First-principles data

compound; symmetry; method; result
Y2ScIn3; P4/mmm; DFT (r2SCAN); "In 5p orbital occupancy per atom 2.3; In 5p-band center vs. EF (occupied states) -2.46 eV"
RbRuAsO₆; P312; DFT (r2SCAN); "As 4p orbital occupancy per atom 1.1; band center ε_4p − E_VBM of occupied As states -6.01 eV; O 2p orbital occupancy per atom 4.8; band center ε_2p − E_VBM of occupied O states -3.50 eV"
Ba2PoO4; I4/mmm; DFT (r2SCAN); "Ba 5p orbital occupancy per atom 5.9; band center ε_5p − E_VBM of occupied Ba states -13.33 eV; Po 6p orbital occupancy per atom 1.6; band center ε_6p − E_VBM of occupied Po states -6.08 eV; O 2p orbital occupancy per atom 5.1; band center ε_2p − E_VBM of occupied O states -3.72 eV"
MnNiPd₃; Cmcm; DFT (r2SCAN); "Mn 3d orbital occupancy per atom 5.5; Mn 3d-band center vs. EF (occupied states) -2.86 eV; Ni 3d orbital occupancy per atom 8.7; Ni 3d-band center vs. EF (occupied states) -1.88 eV; Pd 4d orbital occupancy per atom 9.4; Pd 4d-band center vs. EF (occupied states) -2.92 eV"
SrSn₂P₂; P3̄m1; r²SCAN+rVV10; "Sn 5s orbital occupancy per atom 1.7; Sn 5s-band center vs. EF (occupied states) -6.84 eV; Sn 5p orbital occupancy per atom 2.1; P 3p orbital occupancy per atom 4.1; P 3p-band center vs. EF (occupied states) -3.53 eV"
ZrPt₉Ga₂; P4/mmm; DFT (r2SCAN); "Zr 4d orbital occupancy per atom 2.9; Zr 4d-band center vs. EF (occupied states) -3.78 eV; Pt 5d orbital occupancy per atom 8.9; Pt 5d-band center vs. EF (occupied states) -3.51 eV; Ga 4s orbital occupancy per atom 1.3; Ga 4s-band center vs. EF (occupied states) -6.91 eV"
TiPd₁₄Sn; P4/mmm; DFT (r2SCAN); "Ti 3d orbital occupancy per atom 2.6; Ti 3d-band center vs. EF (occupied states) -2.64 eV; Pd 4d orbital occupancy per atom 9.3; Pd 4d-band center vs. EF (occupied states) -2.66 eV; Sn 5s orbital occupancy per atom 1.3; Sn 5s-band center vs. EF (occupied states) -8.37 eV"
AlTi₃S₆; P1̄; DFT (r2SCAN); "Al 3p orbital occupancy per atom 1.7; Ti 3d orbital occupancy per atom 2.7; band center ε_3d − E_VBM of occupied Ti states -3.11 eV; S 3p orbital occupancy per atom 4.7; band center ε_3p − E_VBM of occupied S states -4.12 eV"